DFT results

At the PET-OMat-S+D3(BJ) (machine-learned potential) level, the (010) As6GaIn5 surface (#8) (slab thickness = 13.0 Å) shows a surface energy σ of 0.66 J/m2.
According to GGA-PBE, the (100) BiSSeTl surface (#12) (slab thickness = 7.5 Å) has a surface energy σ of 0.15 J/m2.
According to r²SCAN, the (110) Al2NiRu surface (#123) (slab thickness = 6.3 Å) has a surface energy σ of 2.12 J/m2.
At the PW91 level, the (001) B1 FNa surface (slab thickness = 9.4 Å) shows a surface energy σ of 0.27 J/m2.
At the r²SCAN level, the (11-20) hcp Y surface (slab thickness = 5.4 Å) (remark: doubtful: it includes the strain energy of another functional's geometry) shows a surface energy σ of 1.06 J/m2.
According to optB88-vdW, the (110) InMgRuZr surface (#99) (slab thickness = 9.3 Å) (remark: doubtful: it includes the strain energy of another functional's geometry) has a surface energy σ of 1.48 J/m2.
At the r²SCAN level, the (001) rutile HfO2 surface (#136) (slab thickness = 6.4 Å) (remark: doubtful: it includes the strain energy of another functional's geometry) shows a surface energy σ of 1.87 J/m2.
At the DFT-LDA level, the (11-20) AsGa2N surface (#160) (slab thickness = 7.3 Å) (remark: doubtful: it includes the strain energy of another functional's geometry) shows a surface energy σ of 0.42 J/m2.
At the r2SCAN+D4 level, the (100) CaN2 surface (#139) (slab thickness = 10.6 Å) (remark: doubtful: it includes the strain energy of another functional's geometry) shows a surface energy σ of 0.81 J/m2.
According to MACE-MPA-0 (machine-learned potential), the (10-10) Ru3Si2VZr3 surface (#189) (slab thickness = 11.5 Å) has a surface energy σ of 2.37 J/m2.
At the PBE+D3(BJ) level, the (001) BaCO3 surface (#62) (slab thickness = 8.9 Å) shows a surface energy σ of 0.66 J/m2.
According to AM05, the (001) rock-salt MgS surface (#225) (slab thickness = 12.9 Å) has a surface energy σ of 0.50 J/m2.
At the GGA-PBEsol level, the (11-20) CrPtTe2 surface (#164) (slab thickness = 8.3 Å) shows a surface energy σ of 0.55 J/m2.
At the DFT-LDA level, the (11-20) surface of CsSbF6 (R-3) (7.6 Å film) shows a surface energy σ of 0.15 J/m2.
At the WC level, the (0001) surface of Sc2O3 (P-3m1) (11.1 Å film) (remark: doubtful: it includes the strain energy of another functional's geometry) shows a surface energy σ of 0.62 J/m2.
At the GGA-PBE level, the (001) CdHf2 surface (#139) (slab thickness = 6.9 Å) shows a surface energy σ of 2.61 J/m2.